At the r²SCAN level, CoV2Se4 (C2/m) shows an elongation of the equilibrium shape of 1.13, a flatness of the equilibrium shape of 1.33, a share of the equilibrium shape on its main form of face of 44 %, a mean surface energy of the equilibrium shape of 0.47 J/m², a formation energy of a 5 nm particle of -0.713 eV per atom and a sphericity of the equilibrium shape of 0.84. At the r2SCAN+rVV10 level, the (010) surface of NiIrSb6 (C2/m) (no spin) shows a work function of 4.76 eV.